Calculated properties

Formula  Symmetry  Functional  c-axis resistivity–mean free path product [10⁻¹⁶ Ω m²]
Rh3Mg2In  No. 123  DFT (r2SCAN)  12.68